Simulation summary

- pre-reaction complex of the gas-phase insertion CuI + SiCl₂ → Cu(SiCl₂I), singlet: ωB97X-D3(BJ) Cu-I internuclear distance for the bond broken in going from reactants to products 2.39 Å, Mayer bond order for the copper–iodine bond that undergoes cleavage in the reaction 1.07, r(Cu–Si) for the bond made in the reaction 2.19 Å, bond order (Mayer) of the Cu–Si bond formed on going from reactants to products 0.99, r(Si–I) for the bond made in the reaction 4.58 Å, bond order (Mayer) of the Si–I bond formed on going from reactants to products 0.08